VHf3O8 (No. 12), Va_O^× defect (site 1 of 3), periodic cell with 36 atoms | r²SCAN+rVV10 | total magnetic moment per cell 5 Bohr magnetons | largest on-site spin moment 1.447 Bohr magnetons